Formula & Symmetry & Case & Method & Remark & Result \\
\hline
the reaction cyclo[CCHCHCHCHCH]* → cyclo[CCCHCHCHCH]* + H* on Ru/Si-terminated CsCl-type RuSi(110) precovered with 12.3 Si per nm² & - & 0.97 nm² cell & harmonic transition-state theory on RPBE//rev-vdW-DF2 & the surface itself rearranges; the barrier may be too high, as the path starts above the reactants' lowest state & log10 k$_{fwd}$ (s⁻¹) at 200 °C 4.3; log10 k$_{fwd}$ (s⁻¹) at 300 °C 5.7; log10 k$_{fwd}$ (s⁻¹) at 400 °C 6.7 \\
Ge(100)-(2×1) with every dimer capped by one OH and one H, the OH groups aligned on one side of the row & - & O atom (in O2; bonded to O, and to Ge of the surface; one of 2 alike) of reacted O3 (split into O (on Ge) and O2 (on Ge)), coverage 0.78 × 10¹⁴ cm⁻² & r2SCAN on r2SCAN+rVV10 geometries & other products may be lower & Bader atomic charge q(O) in the electronic ground state -0.64 e; spread of the O 1s initial-state shifts across like atoms (highest minus lowest) 0.13 eV \\
initially clean amorphous HfO$_{2}$ in which O is replaced by 2 F, 2.5 per square nanometre & - & recoil ejection of HfF from the surface, collective outward surface-normal recoil of 17.96 eV on HfF with its co-shared ligands, 3 Hf-O, 3 Hf-F and 1 F-Hf substrate bonds, Hf 2.83 Å below the highest atom, 1.19 nm² cell, 0 K, one trajectory, ejecta = kicked atoms and ligands that came along, less those that separated & r2SCAN molecular dynamics & may be off, as the trajectory didn't conserve energy well; a learned potential made the glass & peak binding force on the escaping fragment 8.54 eV/Å; vertical rise of the escaping fragment at the force maximum 0.75 Å \\
Ag & Fm-3m & free-standing 1.19 nm thick (111) film, 5 atomic layers, with 6.9 O atoms/nm² adsorbed in an ordered layer on the top face & RPBE on rescaled r2SCAN geometries & - & largest local magnetic moment on any atom 0.36 μ_B; minimum local magnetic moment (negative if antiparallel to the largest) 0.00 μ_B; sum of local magnetic moments per 11-atom cell 0.48 μ_B \\
fcc Cu Σ13 (510)[001] symmetric tilt grain boundary containing Ta & - & one solute per 0.98 nm² of boundary area & DFT-PBEsol & the same calculation in r2SCAN missed its lab check & E$_{seg}$,min (from a bulk Cu substitutional site, negative if bound) -1.09 eV \\
clean (110)-oriented InP surface & - & C atom (bonded to O and 2 C; one of 2 alike) of intact adsorbed acetylacetone (enol), coverage 0.68 × 10¹⁴ cm⁻² & r2SCAN ΔSCF on r2SCAN+rVV10 geometries & not checked against measurements; less sure, as electrons probably drifted into a level that the hole pulls down & C 1s XPS chemical shift vs. C bonded to O and 2 C in gaseous acetylacetone, C–O 1.25 Å, C–C 1.43–1.50 Å -0.98 eV; final-state (screening) part of the C 1s shift (relative to C bonded to O and 2 C in gaseous Hacac, C-O 1.25 Å, C-C 1.43 to 1.50 Å) -2.47 eV \\
4H-carborundum & P6$_{3}$mc & nearest-neighbor P$_{\mathrm{C}}$–B$_{\mathrm{C}}$ pair, 4H polytype, charge 0, on the C site with 4 Si at 1.89 Å and the C site with 4 Si at 1.88 to 1.90 Å, atom: Si with 2 C at 1.86 to 1.87 Å, 1 B at 1.89 Å and 1 P at 2.15 Å, 1.9 Å from the defect & r2SCAN ΔSCF & such values missed their lab check; the frozen core may make Si's shifts 10 to 20% too large & Si 2p binding energy shift with respect to the corresponding site in the pristine bulk -0.80 eV; ΔE$_{B}$(Si 2p) relative to the perfect-crystal Si site average -0.81 eV; initial-state term of ΔE$_{B}$(Si 2p) (defective minus perfect crystal, same site) -0.65 eV; core-hole screening component of the silicon 2p XPS chemical shift vs. the same crystallographic site in the defect-free crystal -0.15 eV \\
gas-phase dissociative ionization e⁻ + ZnCl2(NHMe2) → ZnCl2 + HNMe2⁺ + 2 e⁻ & - & - & CCSD(T)//ωB97X-D3(BJ) & not checked against measurements & minimum energy thermochemically required for the reaction at 0 K 9.46 eV \\
B1 magnesium monoxide & - & Cu$_{\mathrm{Mg}}$, charge 0, spin 1/2, about D4h symmetry, nucleus: Cu with 6 O at 2.03 to 2.16 Å, part of the defect and with the most spin & r2SCAN on HSE06 geometries & transition-metal guests' couplings missed their lab check; the orbital term is left out, and may be large & axial hyperfine parameter b of copper-63 (A∥ = a$_{iso}$ + 2b) 270 MHz \\
the aqueous equilibrium [WO2(C2H4NO2)(OH)2]⁻ + C2H5NO2 ⇌ [WO3(C2H4NO2)(C2H5NO2)]⁻ + H2O & - & ligand, in any protonation state: glycinate & ωB97M-V/SMD//B3LYP-D4 with 12 explicit outer waters plus a DLPNO-CCSD(T) correction found without them & not checked against measurements, and ωB97M-V/SMD's mean absolute error on binding constants is 2.5 log units & logarithm of the equilibrium constant (log_10 K) at 25 °C 0.9 \\
F-bearing a-Al$_{2}$O$_{3}$ + 5.4 HF(ads)/nm² in a rearranged geometry & - & periodic surface cell, 1.11 nm² in area & RPBE//r2SCAN+rVV10 & a rebuilt layer, which a real surface needn't reach; one patch of a glass that a learned potential made & shift of the vacuum level from the unmodified surface, relative to the potential deep in the slab -1.01 eV \\
O_i close to the Si(001)–SiO$_{2}$ boundary & - & depth 0.4 Å in Si (interface 1), bonded to 2 Si in charge state +2 and to 2 Si in charge state -2 & hybrid DFT (HSE06) & one site in one model; includes a wider rearrangement of the stack; its rebonding leaves an atom further out short of a bond; the defect moves or rebonds away from this site; its depth differs with its charge; this method missed its lab check & disproportionation energy U_eff for 2 D^q → D^(q+1) + D^(q−1), q = 0 5.88 eV \\